Calculations on a neutral Ge-on-Si antisite (site 4 of 4) in Ge7Si4C (Cm) (36-atom cell, from the pure elements) with hybrid DFT (HSE06) (remark: doubtful: it includes the strain energy of another functional's geometry) yield a formation enthalpy of 0.00 eV. With DFT (PBEsol), we obtain for the IrNi₅(010) surface (Amm2, no. 38) (3.8-Å-thick slab) a surface energy of 2.73 J m-2. With DFT (PBEsol), we obtain for Na replacing W in sanmartinite (ZnWO₄) (substitution level 1/4) (remark: doubtful: it relaxed to a cell whose proportions differ from the given one's by over 8%) a cell spin magnetic moment of 5 μ_B and a largest on-site spin moment of 0.898 μ_B. Calculations on Ti₂NbC (C2/m, no. 12) with DFT (PBEsol) yield a transverse elastic wave velocity in the polycrystal of 3.264 km/s and a Θ_D (elastic) of 453.0 K. With MACE-MPA-0 (machine-learned potential), we obtain for the Zr₄CuC₂N(112̄0) surface (R3̄m, no. 166) (6.6-Å-thick slab) a surface energy of 2.24 J m-2. With HSEsol, we obtain for Sr₂MnTe₂F₂ (P4̄m2, no. 115) a computed largest energy gap near the Fermi level of 2.519 eV, a computed HOMO-LUMO gap of 2.519 eV and a largest on-site spin moment of 4.521 μ_B. Calculations on neutral interstitial H in ZrTiMoIr (F4̄3m, no. 216) (32-atom supercell) with DFT (PBEsol) yield a density of electronic states g(E) within roughly 0.4 eV on either side of the Fermi level of 0.692 states/eV per atom. With DFT (PBEsol), we obtain for Ta₂Mo₄BC₃ (Amm2, no. 38) an incompressibility of 308 GPa. Experiment gives bulk LiZnAs (F-43m) a band gap of 1.51 eV. Calculations on the half-Heusler LiZnAs(110) surface (4.2-Å-thick slab) with DFT (PBEsol) yield a computed direct gap E_g,dir of 1.382 eV. With DFT (r2SCAN), we obtain for SrBe₂PAs (I4mm, no. 107) a lattice parameter along the a axis of 3.736 angstrom and a length of lattice vector c of 12.69 angstrom. With DFT (LDA), we obtain for Ag replacing Pt in YPt₂Cu (P4/mmm, no. 123) (substitution level 1/16) (remark: doubtful: it includes the strain energy of another functional's geometry) an energy of substitution of 1.84 eV. Calculations on a (101̄0) slab of Ta₂NbP₃ (thickness ≈ 10 Å, indexed as {11-20} in the underlying hexagonal cell, W substituted for the outermost Ta) with hybrid DFT (HSE06) yield a work function of 4.37 eV.